Computed values

formula & space group & system & functional & formation energy from the elements [eV per atom] \\
\hline
LiMn₄O₈ & Cm & - & r²SCAN+U+rVV10 & -1.92 \\
CsHgSF & C2/m & - & HSE06 hybrid DFT & -1.43 \\
SrMgSi₂O₆ & C2/c & - & DFT (PBE) & -2.90 \\
AgPO₃ & R32 & - & DFT (PBE) & -1.49 \\
SrCaMn4N4 & P-3m1 & - & r²SCAN+rVV10 & -0.74 \\
AgTaSe3 & Cmcm & - & r2SCAN meta-GGA & -0.61 \\
Ba₂Pd₄Ag₃In₃ & Cmmm & - & r2SCAN meta-GGA & -0.47 \\
T2-Ta₅SiB₂ & I4/mcm & - & DFT (PBE) & -0.68 \\
Cs₂KOsO₄(O₂) & Imm2 & - & r2SCAN meta-GGA & -1.38 \\
LiV₄O₅ & P1̄ & - & r²SCAN+U & -2.28 \\
LiV3Zn2B4 & Pmmm & - & r2SCAN meta-GGA & -0.55 \\
La2ThAl3 & Cmcm & - & r2SCAN meta-GGA & -0.39 \\
Mn5Ge3O12 & R3 & - & r²SCAN+rVV10 & -2.00 \\
Na₂CrReO₆ & C2/m & - & r²SCAN+U & -2.10 \\
YbHfTa2Ge2 & P4mm & - & r2SCAN meta-GGA & -0.53 \\
Cs6Te2S & P42/mnm & - & DFT (PBE) & -0.95 \\
MgSn₂F₆ & Pmn2₁ & - & r2SCAN meta-GGA & -2.86 \\
CaNi & Pm-3m & - & r2SCAN meta-GGA & 0.12 \\
Cr₂Be₃Si & P6₃/mmc & spin-restricted & r2SCAN meta-GGA & -0.17 \\
MgNiCo₃O₈ & R3m & - & r²SCAN+U & -1.28 \\
Li2SrAs2 & I4/mmm & - & r2SCAN meta-GGA & -1.00 \\
TmAg₄Al & R3m & - & r2SCAN meta-GGA & -0.25 \\
LiEuO₂ & Pnma & - & r2SCAN meta-GGA & -2.69 \\
LiTlO₂ & P3m1 & - & r2SCAN meta-GGA & -1.25 \\